Simulation summary

Ga2Al2AsSb3 (Pmm2, orthorhombic), Pm ordering by DFT (LDA) (remark: doubtful: it includes the strain energy of another functional's geometry) → E − E(Pmm2 ordering) 0.910 meV per atom
double perovskite Ba2ZnUO6 by M08-HX → calculated bandgap energy 7.4 eV
BaSrPCl (R3m, rhombohedral) by r2SCANh → calculated bandgap energy 2.1 eV
Ni4Au2CuAgPb8 (C2/m, monoclinic), under an applied pressure of 1 GPa by DFT (r2SCAN) → DOS within ~0.4 eV of E_F 0.532 states/eV per atom
Bi3Se4 (R-3m), at 2 GPa by r2SCAN+D3(BJ) → volumetric change -4.949 %
Cu2ZnZrSe4 (Ama2, orthorhombic) by hybrid DFT (HSE06) → calculated bandgap energy 1.0 eV
B3 BeTe by DFT (PBEsol) → atomic volume 22 Å3/atom
Pt7LiCu4 (Pmm2, orthorhombic) by optB88-vdW (remark: doubtful: it includes the strain energy of another functional's geometry) → formation energy per atom -0.2 eV/atom
CrPt2 (Cm) by DFT (r2SCAN) → DOS within ~0.2 eV of E_F 1.254 states/eV per atom, spin polarization around the Fermi energy 58.02 %, maximum spin magnetic moment on a single atom 3.463 Bohr magnetons
Ni2Ru7 (Immm, orthorhombic) by hybrid DFT (HSE06) → calculated bandgap energy 0.0 eV
Hf4SnS7Se3 (P3m1, trigonal) by DFT (LDA) → calculated bandgap energy 0.4 eV
BaSc2FeO6 (R-3, rhombohedral) by CHGNet 0.3.0 (machine-learned potential) → compression modulus 88 GPa
La6Zn4CdSi (Cmmm, orthorhombic) by DFT (PBEsol) → compression modulus 54 GPa
Nb6Mg3Ag (Amm2), on the lattice of Nb6AgHg3 by DFT (LDA) → DOS within ~0.2 eV of E_F 0.742 states/eV per atom
TiPdGe (P-62m, hexagonal), uniaxial strain ε = +0.8% along [0001] by r2SCAN+SOC → DOS within ~0.2 eV of E_F 0.505 states/eV per atom, strain energy 0.469 meV per atom, uniaxial normal stress (compression negative) 0.880 GPa
Cu2Ag7 (P-31m, trigonal), under an applied pressure of 3 GPa by HSE03 → atomic volume 16 Å3/atom